DFT results

[PBEsol] KScSeS (C2/m): mean atomic volume = 23.8 Å³/atom
[r2SCAN-L] CsAsF4 (C2), (100) surface, 11.4 Å film: calculated direct band gap = 5.021 eV